Calculated properties

Formula & Space group & Case & Functional & Film's refractive index n at 225 nm & Film's extinction coefficient k at 225 nm \\
\hline
Hg$_{4}$As$_{6}$O$_{11}$ & C2/c & gap: HSE06, wavelength: 225, period: 100, width: 30, height: 150 & r2SCAN+rVV10 with the gap of HSE06, with independent particles & 2.45 & 1.03 \\
Ti$_{2}$O$_{2}$Te & P4$_{2}$/nmc & gap: HSE06, wavelength: 225, period: 100, width: 30, height: 150 & r2SCAN+U with the gap of HSE06, with independent particles & 2.56 & 1.39 \\